First-principles data

| crystal | functional | remark | surface reaction energy ΔE, each adsorbate in its own cell [eV] |
|---|---|---|---|
| surface reaction Ru(cyclo[CCH<sub>2</sub>CH<sub>2</sub>CHCHCH<sub>2</sub>CH<sub>2</sub>CH])(CO)<sub>3</sub>_ads → Ru(CO)<sub>3</sub>_ads + cyclo[CCH<sub>2</sub>CH<sub>2</sub>CHCHCH<sub>2</sub>CH<sub>2</sub>CH]_ads on Ru(0001) | r2SCAN+rVV10//rev-vdW-DF2 | this method puts whole depositions too far uphill; a ligand is bound by another atom than usual | -0.48 |